F/Al(110) at a coverage of 13.3 atoms/nm², recoil ejection of F from the surface, kick along the outward normal to the F atom, which has 1 F-Al bond to the surface and is outermost, 0.90 nm² cell at 0 K, one trajectory after a recoil of 9.392 eV by r2SCAN molecular dynamics => height gained by the fluorine atom after 5.65 fs 0.54 Å, height gained by the fluorine atom after 11.98 fs 1.07 Å, height gained by the fluorine atom after 18.04 fs 1.50 Å, height gained by the fluorine atom after 26.5 fs 2.01 Å, height gained by the fluorine atom after 36.17 fs 2.51 Å, height gained by the fluorine atom after 48.54 fs 3.08 Å